First-principles data

rev-vdW-DF2 gives Si2Cl6 adsorbed on Ni/Si-terminated NiSi(111) precovered with 1.3 iPr-amd per nm² (1.54 nm² cell, iPr-amd: N,N'-diisopropylacetamidinate) (remark: this method missed its lab check on clean surfaces) an E_ad (negative = bound) of -0.62 eV.
hybrid DFT (HSE06) predicts that S on O's site next to Zr on Si's site in α-quartz SiO2 (space group P3221) (charge -1, spin 1/2, about C1 symmetry, nucleus: Zr with 3 O at 1.97 to 2.00 Å and 1 S at 2.47 Å, part of the defect and with the most spin) (remark: hardly checked against measurements for such a metal; much of the isotropic part may be the PAW potential's error; the isotropic part is numerically unsure by about 3 MHz; the orbital term is left out, and may be large; the isotropic part lacks core polarization) has an a_iso(⁹¹Zr) of -185 MHz.
PBEsol at r²SCAN's lattice predicts that a nitrogen atom occupying a selenium lattice site next to a vacant zinc site in zinc-blende ZnSe (charge -2, C3v symmetry, local vibrational mode: the 2nd highest of 2) has a harmonic vibrational frequency (64-site supercell, single k-point) of 299 cm^-1.
r²SCAN on r²SCAN+rVV10 geometries gives one Ne atom in amorphous Ga2O3 network (at one cell's bottleneck, in a ring of 5 Ga and 5 O atoms, centred 1.47 Å from the nearest atom of the undisturbed glass, closest contact Ne to O 2.34 Å) (remark: not checked against measurements; a learned potential made the glass; bonds of the glass change) a permeation activation energy E_P (maximum along the most favorable pathway through the glass, measured from the free gas) of 2.16 eV and an activation energy for diffusion, from the most stable site to the top of the easiest path through the glass of 1.65 eV.